Computed values

Q: What does PBEsol give for the band of the bend of GeH bonded to Ge and two Si (2 modes per cell) at the reacting site after the step Ge2H6(g) → Ge2H5* + H* (at the two atoms of one dimer (bare Ge and bare Ge)) on bare Si(001)-2×1 (simulation cell of 2.4 nm²) (remark: not checked against measurements; the product may have lower forms)?
A: The infrared intensity (per cell, field normal to the surface) is 0.3 km/mol.

Q: What does PBEsol give for the band of the symmetric Si-H stretch of SiH2 bonded to Cl and O (one mode per cell) at the reacting site after the step O-SiMe3* + SiH2Cl2 → O-SiH2Cl* + SiMe3Cl (earlier: SiMe3(NMe2) binds at O-H and loses NMe2 as HNMe2) on α-cristobalite SiO2(101) with a single-silanol density of 4.9 nm⁻² (simulation cell of 1.6 nm²) (remark: not checked against measurements; the product may have lower forms)?
A: The infrared intensity (per cell, field normal to the surface) is 12 km/mol.

Q: What does r2SCAN+rVV10 give for the band of the bend of OH bonded to two La (the highest in wavenumber of 3 such; one mode per cell) at the reacting site before the step O-H* + MoO2Cl2 → O-MoO2Cl* + HCl on (0001)-oriented hexagonal La2O3 with a hydroxylated surface (OH coverage: 10.0 nm⁻²) (simulation cell of 1.2 nm²) (remark: not checked against measurements; one of several forms of this termination)?
A: The infrared intensity (per cell, field normal to the surface) is 2.0 km/mol.

Q: What does r2SCAN+rVV10 give for the band of the rock of CH2 bonded to C and three Ru (one mode per cell) at the reacting site before the step ZnEt* → Zn* + Et* (earlier: ZnEt2 dissociates at its bond to Et) on pristine Ru(0001) (simulation cell of 1.0 nm²) (remark: not checked against measurements)?
A: The infrared intensity (per cell, field normal to the surface) is 0.0 km/mol.

Q: What does PBEsol give for the band of the antisymmetric N-H stretch of weakly hydrogen-bonded NH2 bonded to Hf and Si (one mode per cell) at the reacting site after the step N-H* + HfCl4 → N-HfCl3* + HCl on amorphous Si3N4 with 4.3 NH2 and 4.3 NH per nm² (1.2 nm² cell) (remark: not checked against measurements; one small patch, and a learned potential made the glass; the product may have lower forms; rough, from few k-points)?
A: The infrared intensity (per cell, summed over both in-plane directions) is 120 km/mol.

Task: estimate the PBEsol result for the band of the bend of OH bonded to two Hf (the higher in wavenumber of 2 such; one mode per cell) at the reacting site after the step N-H* + SiMe3(NMe2) → N-SiMe3* + HNMe2 on monoclinic HfO2(001) surface after amination, with 3.8 bridging NH2 per nm² and 3.8 bridging OH per nm² (simulation cell of 1.1 nm²) (remark: not checked against measurements; the product may have lower forms).
Answer: infrared intensity (per cell, field normal to the surface) 0.3 km/mol

Task: estimate the PBEsol result for the band of the W-O stretch of O bonded to Mo and three W (mixed with the Mo-O stretch of O bonded to Mo and three W; the highest in wavenumber of 3 such; one mode per cell) at the reacting site after the step MoO2Cl* → MoO2* + Cl* (earlier: MoO2Cl2 dissociates at its bond to Cl) on pristine W(110) (simulation cell of 1.1 nm²) (remark: not checked against measurements; other bonds also changed, which the equation doesn't show; the product may have lower forms).
Answer: infrared intensity (per cell, field normal to the surface) 1.2 km/mol

Task: estimate the PBEsol result for the band of the C-H stretch of CH3 bonded to two Rh (the higher in wavenumber of 2 such; one mode per cell) at the reacting site after the step OMe* → O* + CH3* (earlier: OMe is adsorbed alone) on pristine Rh(111) (simulation cell of 1.0 nm²) (remark: not checked against measurements; the product may have lower forms).
Answer: infrared intensity (per cell, field normal to the surface) 0.0 km/mol

Q: What does PBEsol give for the band of the Ga-O stretch of OH bonded to Ga and Mo (one mode per cell) at the reacting site after the step O-H* + MoO2Cl2 → O-MoO2Cl* + HCl on a-InGaZnO4 surface at a coverage of 6.9 OH/nm² (simulation cell of 1.2 nm²) (remark: not checked against measurements; one small patch, and a learned potential made the glass; the product may have lower forms)?
A: The infrared intensity (per cell, field normal to the surface) is 14 km/mol.

Q: What does PBEsol give for the band of the antisymmetric deformation of CH3 bonded to Al and Mo (the lower in wavenumber of 2 such; one mode per cell) at the reacting site after the step AlMe3 → AlMe2* + Me* on bare Mo(110) (1.1 nm² cell) (remark: not checked against measurements; the product may have lower forms)?
A: The infrared intensity (per cell, field normal to the surface) is 2.4 km/mol.

Task: estimate the rev-vdW-DF2 result for the band of the up-and-down vibration of H bonded to three Ir (mixed with the in-plane vibration of H bonded to three Ir; one mode per cell) at the reacting site before the step SiH3* → SiH2* + H* (earlier: SiH4 dissociates at its bond to H) on pristine Ir(111) (simulation cell of 1.0 nm²) (remark: not checked against measurements; one H had left the Si atom beforehand, which the equation doesn't show).
Answer: infrared intensity (per cell, field normal to the surface) 0.5 km/mol

Q: What does r2SCAN+rVV10 give for the band of the twist of CH2 bonded to C and S (mixed with the rock of CH3 bonded to C; the lower in wavenumber of 2 such; one mode per cell) at the reacting site after the step EtSH → SEt* + H* (EtSH dissociates at a bond to H) on pristine Cu(111) (simulation cell of 0.9 nm²) (remark: not checked against measurements; the product may have lower forms)?
A: The infrared intensity (per cell, field normal to the surface) is 0.1 km/mol.